Calculated properties

Within rev-vdW-DF2, the transition state for diffusion of H into the Mo/Si-terminated tetragonal MoSi2(110) surface (the most weakly bound atom of an adsorbed layer of 9.3 H atoms/nm² (5 per cell), with the others left on the surface, between its most stable site on the surface and that up to 2.15 Å deep) is found to have a vibrational frequency of H in the fixed host (lower of two modes across the path) of 786 cm⁻¹ and a vibrational frequency of H in the fixed host (higher of two modes across the path) of 1870 cm⁻¹.